Formula; Space group; System; Method; Remark; Result
W2C; P-31m; iridium substitutional on carbon, lowest-energy inequivalent site, rich limits bounded by the elemental phases or spontaneous vacancy formation, competing compounds not considered; RPBE on r2SCAN geometries; not checked against measurements; "heat of solution of bulk iridium at the W-rich limit 4.32 eV; heat of solution of bulk iridium at the C-rich limit 4.42 eV"
In2O3 in the amorphous state; -; one He atom, deepest energy well in a single cell, centered 2.6 Å from the closest atom of the undisturbed matrix, with a closest contact of 2.62 Å between He and O; PBE0-D3(BJ) on r2SCAN+rVV10 geometries; "not checked against measurements; a learned potential made the glass"; insertion energy (from the gas phase, negative when bound) 0.07 eV
Ag_i in amorphous La2O3; -; charge q = -1, EF − E_VBM = Eg/2, mean of the per-cell minimum-energy sites; HSE06 on r2SCAN geometries; "not checked against measurements; a learned potential made the glass; the glass settled further in some cells"; E_sol vs. isolated Ag atom -0.53 eV
NbSi2; P6222; tungsten substitutional on niobium, chemical-potential range limited by precipitation of the pure elements or by vacancies forming spontaneously, without other compounds as competing phases; PBEsol on r2SCAN geometries; not checked against measurements; "heat of solution of bulk tungsten at the Nb-rich limit 0.80 eV; heat of solution of bulk tungsten at the Si-rich limit -1.17 eV"
Sc2O3 in the amorphous state; -; one Kr atom, deepest energy well in a single cell, centered 0.6 Å from the closest atom of the undisturbed matrix, with a closest contact of 2.86 Å between Kr and Sc; r2SCAN on r2SCAN+rVV10 geometries; "not checked against measurements; a learned potential made the glass; bonds of the glass change"; insertion energy (from the gas phase, negative when bound) 1.62 eV
Ni2Si; Pnma; cadmium substitutional on nickel, lowest-energy inequivalent site, rich limits bounded by the elemental phases or spontaneous vacancy formation, competing compounds not considered; PBEsol on r2SCAN geometries; not checked against measurements; "heat of solution of bulk cadmium at the Ni-rich limit 2.67 eV; heat of solution of bulk cadmium at the Si-rich limit 1.73 eV"
Ti; P63/mmc; beryllium interstitial defect; PBEsol on r2SCAN geometries; not checked against measurements; solution energy of Be relative to bulk Be 1.68 eV
PtAl2; Fm-3m; hafnium substitutional on platinum; optB86b-vdW on r2SCAN geometries; not checked against measurements; Hf impurity formation energy, referenced to bulk Hf and bulk Pt 4.59 eV